DFT-r2SCAN run on thallium (Tl) in P6_3/mmc, no. 194, (0001) facet, 11.1 Å thick film (remark: doubtful: it includes the strain energy of another functional's geometry) finished: surface energy γ = 0.33 J/m2; vs experiment: Tl (phase not stated): mean surface energy = 0.56 J/m² (553 K)
HSE03 run on K3 Na1 O8 Se1 Te1 in P3m1, no. 156 finished: calculated band gap = 4.51 eV
DFT-PBE run on yttrium disilicide (YSi2) in P6/mmm, no. 191, (11-20) facet, 8.1 Å thick film finished: electron work function = 3.92 eV; vs experiment: YSi2 (phase not stated): work function = 3.26 eV
PW91 run on TiMo in Cmmm, (010) surface, 11.7 Å film finished: D(E_F) = 1.171 states/eV per atom